Simulation summary

1. reaction Rh(EtCp)(cod)* → Rh(cyclo[C(CHCH3)CHCHCHCH])(cod)* + H* on Rh(211) precovered with 7.9 NH per nm², 1.78 nm² cell, cod: 1,5-cyclooctadiene: rev-vdW-DF2 (remark: this method missed its lab check on clean surfaces' barriers) activation barrier from the adsorbed reactant 0.75 eV
2. cleavage of H2O2* into OOH* and H* on the (111) face of iridium predosed with 2.5 Me-amd per square nanometre, 1.61 nm² cell, Me-amd: N,N'-dimethylacetamidinate: rev-vdW-DF2 (remark: this method missed its lab check on clean surfaces' barriers) activation barrier from the adsorbed reactant 0.42 eV
3. the reaction Ni(iPr-amd)2* → Ni(iPr-amd)* + iPr-amd* on Ni/Si-terminated NiSi(111) precovered with 1.3 N(CH3)2 per nm², 1.54 nm² cell, iPr-amd: N,N'-diisopropylacetamidinate: optB88-vdW//rev-vdW-DF2 (remark: the same calculation in rev-vdW-DF2 missed its lab check on clean surfaces' barriers; the layer rearranges into a higher form than its reference, and a lower one may exist; the surface itself rearranges; DFT didn't follow the whole path) activation barrier from the adsorbed reactant 0.58 eV
4. the reaction CO2* → CO* + O* on Si-terminated tetragonal MoSi2(112) precovered with 12.1 O per nm², 1.24 nm² cell: r²SCAN+rVV10//rev-vdW-DF2 (remark: the same calculation in rev-vdW-DF2 missed its lab check on clean surfaces' barriers; the surface itself rearranges; the layer rearranges into a higher form than its reference, and a lower one may exist; the layer has a lower arrangement that the search missed; the barrier may be too high, as the path starts above the reactants' lowest state; may include a further rebuilding of the surface) activation barrier from the adsorbed reactant 1.50 eV
5. CH3CH2I* dissociation to CH3CHI* + H* on Cl/Ru(0001) with 5.9 Cl atoms/nm², periodic surface cell of 1.02 square nanometres: r²SCAN+rVV10//rev-vdW-DF2 (remark: the same calculation in rev-vdW-DF2 missed its lab check on clean surfaces' barriers; the barrier may be too high, as the path starts above the reactants' lowest state) activation barrier from the adsorbed reactant 0.95 eV, reverse activation barrier from the separately adsorbed products 0.68 eV
6. dissociation of adsorbed Ni(CH2CHCH2)2 into adsorbed Ni(CH2CHCH2)(CH2CHCH) and H on CH2CHCH2-precovered Al/Ni-terminated NiAl(110) (2.1 CH2CHCH2/nm²), periodic surface cell of 0.94 square nanometres: RPBE//rev-vdW-DF2 (remark: the reactant is unbound in this method, so this means little) activation barrier from the adsorbed reactant 0.41 eV
7. N2H4* dissociation to NH2NH* + H* on F/Mo(321) with 10.8 F atoms/nm², periodic surface cell of 1.11 square nanometres: optB88-vdW//rev-vdW-DF2 (remark: the same calculation in rev-vdW-DF2 missed its lab check on clean surfaces' barriers; the layer rearranges into a higher form than its reference, and a lower one may exist) activation barrier from the adsorbed reactant 0.92 eV
8. surface reaction NO(ads) → N(ads) + O(ads) on Al/Ru-terminated RuAl(110): rev-vdW-DF2 (remark: this method missed its lab check) activation barrier from the adsorbed reactant 0.24 eV